Simulation summary

r2SCAN+U gives Ni₇O₈ (C2/m) a formation energy per atom of -1.13 eV atom⁻¹.

r2SCAN+rVV10 gives HfSnN₂ (R-3m) a formation energy per atom of -0.77 eV atom⁻¹.

DFT (PBEsol) gives cubic cadmium peroxide (Pa-3) a formation energy per atom of -0.57 eV atom⁻¹.

In experiments on CaSO4 (orthorhombic, Cmcm), the formation enthalpy is -1434.1 kJ/mol (298 K). r2SCAN+rVV10 predicts that calcium sulfate (CaSO₄) (Pnma) has a formation energy per atom of -2.40 eV atom⁻¹.

DFT (PBEsol) gives Ti₃Pt₂AuO (Fd-3m) a formation energy per atom of -1.21 eV atom⁻¹.

r2SCAN meta-GGA predicts that ScCr(BO3)2 (R-3) has a formation energy per atom of -2.90 eV atom⁻¹.

r2SCAN+rVV10 gives Ag2Be7Te8 (P-4m2) a formation energy per atom of -0.34 eV atom⁻¹.

HSEsol gives KNa₁₁Al₄F₂₄ (R3) a formation energy per atom of -3.29 eV atom⁻¹.

r2SCAN meta-GGA gives Sc₇Ti₂TaN₁₀ (P-1) a formation energy per atom of -2.07 eV atom⁻¹.

optB86b-vdW gives Pt₂Ag (P-3m1) a formation energy per atom of -0.01 eV atom⁻¹.

r2SCAN meta-GGA predicts that Sc₃IrSe₃ (Pm-3m) has a formation energy per atom of -1.33 eV atom⁻¹.

r2SCAN+rVV10 gives LiMg₂Bi₂ (C2/m) a formation energy per atom of -0.32 eV atom⁻¹.